First-principles data

Ba₂Ca₂PBiO (I4mm), K-for-Ba substitution (KBa) (6-fold site), 1 in 10
functional: HSE06 hybrid DFT
calculated largest energy gap near the Fermi level: 0.987 eV
calculated electronic gap between occupied and empty levels: 0.000 eV